Computed values

compound & symmetry & theory & m_e* [m₀] \\
\hline
RbKNpO₄ & I4mm & r²SCAN & 2.30 \\
Lu2Ru2O7 & Fd-3m & r²SCAN & 1.30 \\
Sc4OsCl4 & C2/c & r²SCAN & 4.60 \\
Na2BaTiSe4 & I-42m & r²SCAN+rVV10 & 1.80 \\
Na₄Se₃S & P3m1 & r²SCAN & 0.43 \\
ZnBeSe₂ & I4̄2d & r²SCAN & 0.31 \\
Na2H2S & I4/mmm & r²SCAN & 0.45 \\
BiTa₃(PO₄)₆ & R3 & r²SCAN & 6.50 \\
Rb₃NaZn₂H₈ & P3̄m1 & r²SCAN & 0.52 \\
Ba₂TiSe₄ & Pnma & r²SCAN+rVV10 & 1.40 \\
C4H6MnN6O3 & P21/c & r²SCAN+rVV10 & 4.80 \\
LaCuSnSe₃ & P2₁/m & r²SCAN+rVV10 & 0.81 \\
C₁₆H₁₆ClNO₃S & P2₁ & r²SCAN+rVV10 & 16.00 \\
Li₂PbMnBr₆ & R3 & r²SCAN+U+rVV10 & 2.10 \\
MnSnO(PO₄) & P1̄ & r²SCAN+U & 0.96 \\
Na₃LaPu₂Te₆ & C2/m & r²SCAN+rVV10 & 12.00 \\